DFT results

Calculations on a sheet of BSe [R-3m] (4 layers) with HSE06+D3(BJ) yield an optical absorption of the free-standing film at λ = 589 nm of 0.000 % and an optical absorption of the free-standing film at λ = 193 nm of 45.89 %.